r2SCAN + SOC run on V2MnCo9 (space group P4/mmm) finished: vanadium orbital moment m_orb for S ∥ c = -0.020 μB, manganese orbital moment m_orb for S ∥ c = 0.015 μB, μ_orb of Mn (spins ∥ a) = 0.017 μB
r2SCAN + SOC run on NbFe2Ni8 (space group C2/m) finished: μ_orb of Fe (spins ∥ b) = 0.053 μB, orbital magnetic moment of niobium with spins along [−0.17 0 1] = -0.005 μB, orbital magnetic moment of iron with spins along [−0.17 0 1] = 0.055 μB